Computed values

Crystal, Case, Functional, Remark, "ΔE_seg (bulk Ru substitutional reference, negative = exothermic segregation) [eV]"
Zn solute at the (11-24)[1-100] symmetrical tilt grain boundary in hcp Ru, "most stable interstitial site, one solute atom per 0.65 nm²", DFT-r2SCAN, this method missed its lab check, 0.03